Simulation summary

monoclinic In4TeS3 (Pm, monoclinic) was studied in PBEsol (remark: doubtful: the cell and its end members may not have kept one structure), where its ΔE_mix vs. Pnnm InS and Pnnm InTe equals 32.33 meV per atom.